DFT results

crystal, space group, case, method, remark, result
trigonal Ga2Zn2ScSr, #164, -, TM, -, DOS near E_F (about ±0.2 eV) 0.430 states/eV per atom
monoclinic SnAg5, #5, ε_biax = -2% in the (100) plane, DFT-LDA, -, DOS near E_F (about ±0.2 eV) 0.275 states/eV per atom; direction-averaged in-plane stress σ_ip (positive for tension) -3.173 GPa
orthorhombic AuMo, #59, -, DFT-LDA, -, DOS near E_F (about ±0.2 eV) 0.657 states/eV per atom; average v_F 4.322 10⁵ m/s
TiTe2, P63mc, "+4.5% biaxial strain in the (0001) plane, other dimensions held", r²SCAN+D3(BJ), -, DOS near E_F (about ±0.2 eV) 0.475 states/eV per atom; strain energy 29.78 meV atom⁻¹; direction-averaged in-plane stress σ_ip (positive for tension) 3.668 GPa
tetragonal Ru2VZr, #123, -, HSE06 hybrid DFT, -, DOS near E_F (about ±0.2 eV) 0.462 states/eV per atom; near-E_F spin polarization 65.78 %; largest on-site spin moment 1.759 μB
tetragonal Ag4Ni4Ge, #139, -, r2SCAN meta-GGA, -, DOS near E_F (about ±0.2 eV) 0.715 states/eV per atom; near-E_F spin polarization -42.74 %; largest on-site spin moment 0.601 μB
tetragonal Cu2SrGeSi, #107, -, HISS, -, DOS near E_F (about ±0.2 eV) 0.264 states/eV per atom
orthorhombic Ag3Cd2, #71, uniaxial [001] strain of -3%, r²SCAN+D3(BJ), -, DOS near E_F (about ±0.2 eV) 0.267 states/eV per atom
PtTe, P63/mmc, -, DFT-LDA, -, DOS near E_F (about ±0.2 eV) 0.550 states/eV per atom; average v_F 6.573 10⁵ m/s
tetragonal NiRh2YB, #123, -, DFT-LDA, -, DOS near E_F (about ±0.2 eV) 0.066 states/eV per atom
tetragonal Ag2Ti, #129, -, optB88-vdW, -, DOS near E_F (about ±0.2 eV) 0.564 states/eV per atom
orthorhombic Ag2Pt5Pd, #71, uniaxial [001] strain of +0.8%, DFT (PBEsol), -, DOS near E_F (about ±0.2 eV) 0.951 states/eV per atom; strain energy 0.497 meV atom⁻¹; uniaxial stress (tension positive) 1.276 GPa
MgSc4Zr, P4/mmm, -, DFT (PBEsol), -, DOS near E_F (about ±0.2 eV) 1.476 states/eV per atom; polycrystalline shear modulus in the Voigt-Reuss-Hill approximation 30.75 GPa; Young's modulus (Voigt–Reuss–Hill average) 78.61 GPa; C11 108.6 GPa; C12 18.33 GPa; C13 50.02 GPa
trigonal Ga2SrGe2, #164, -, r²SCAN+D3(BJ), -, DOS near E_F (about ±0.2 eV) 0.151 states/eV per atom
rhombohedral Cu3Ba, #166, -, HSEsol, -, DOS near E_F (about ±0.2 eV) 0.333 states/eV per atom
orthorhombic Al2PtRh, #47, -, DFT (PBEsol), -, DOS near E_F (about ±0.2 eV) 0.296 states/eV per atom; average v_F 7.074 10⁵ m/s; polycrystalline shear modulus in the Voigt-Reuss-Hill approximation 74.77 GPa; Young's modulus (Voigt–Reuss–Hill average) 200.3 GPa; isotropically averaged Drude plasma energy 6.464 eV; orientationally averaged ρλ figure of merit 11.36 10⁻¹⁶ Ω m²
tetragonal Cd2Pd3, #139, -, r2SCAN meta-GGA, -, DOS near E_F (about ±0.2 eV) 0.281 states/eV per atom
tetragonal ZnCaSr2, #99, -, r2SCAN meta-GGA, -, "DOS near E_F (about ±0.2 eV) 0.924 states/eV per atom; average v_F 3.485 10⁵ m/s; isotropically averaged Drude plasma energy 3.427 eV; Drude ħω_p (ab-plane component) 3.341 eV; ħω_p,c 3.593 eV; orientationally averaged ρλ figure of merit 21.78 10⁻¹⁶ Ω m²"
tetragonal NiPtCo2, #139, -, HSE06 hybrid DFT, -, DOS near E_F (about ±0.2 eV) 0.441 states/eV per atom; near-E_F spin polarization -54.00 %; C11 169.4 GPa; C12 141.4 GPa; C13 110.3 GPa; C33 220.1 GPa
orthorhombic Y2AsSe, #59, same cell size and shape as La2AsSe, r2SCAN meta-GGA, -, DOS near E_F (about ±0.2 eV) 0.365 states/eV per atom
rhombohedral Al2In3N4Sb, #160, -, vdW-DF2, -, DOS near E_F (about ±0.2 eV) 0.145 states/eV per atom
cubic InIrFeHf, #216, "(110) in-plane biaxial strain of +2.4%, no out-of-plane cell relaxation", DFT (PBEsol), -, DOS near E_F (about ±0.2 eV) 0.308 states/eV per atom; average v_F 2.281 10⁵ m/s; strain energy 24.98 meV atom⁻¹; direction-averaged in-plane stress σ_ip (positive for tension) 9.961 GPa
tetragonal Cu8Ru, #139, same cell size and shape as RuNi8, DFT (PBEsol), -, DOS near E_F (about ±0.2 eV) 0.628 states/eV per atom
orthorhombic ScCaGe2, #38, -, AM05, -, DOS near E_F (about ±0.2 eV) 0.599 states/eV per atom; average v_F 3.672 10⁵ m/s
cubic NiAgP, #216, same cell size and shape as CuNiP, DFT (PBEsol), -, DOS near E_F (about ±0.2 eV) 0.508 states/eV per atom; average v_F 7.248 10⁵ m/s; largest on-site spin moment 0.000 μB; isotropically averaged Drude plasma energy 7.712 eV; orientationally averaged ρλ figure of merit 6.219 10⁻¹⁶ Ω m²
rhombohedral SnGe2C, #160, pressure: 2 GPa, DFT (PBEsol), -, DOS near E_F (about ±0.2 eV) 0.080 states/eV per atom
La2FeZnO6, R-3, -, DFT (PBEsol), -, DOS near E_F (about ±0.2 eV) 0.562 states/eV per atom; near-E_F spin polarization -99.96 %; largest on-site spin moment 1.571 μB
tetragonal Ga2At3, #141, "(110) in-plane biaxial strain of +1.5%, no out-of-plane cell relaxation", SCAN+rVV10, doubtful, DOS near E_F (about ±0.2 eV) 0.121 states/eV per atom
Pb2CdSnTe4, P4mm, "-2.4% biaxial strain in the (110) plane, other dimensions held", r2SCAN meta-GGA, -, DOS near E_F (about ±0.2 eV) 0.073 states/eV per atom; strain energy 15.34 meV atom⁻¹; direction-averaged in-plane stress σ_ip (positive for tension) -3.383 GPa
tetragonal AgCd2Nb, #123, -, DFT-LDA, -, DOS near E_F (about ±0.2 eV) 0.518 states/eV per atom; average v_F 5.724 10⁵ m/s
Zr3RhGa3Ge2, P-62m, -, HSEsol+SOC, -, DOS near E_F (about ±0.2 eV) 0.534 states/eV per atom
orthorhombic Ag2Pt, #63, -, DFT-LDA, -, DOS near E_F (about ±0.2 eV) 0.313 states/eV per atom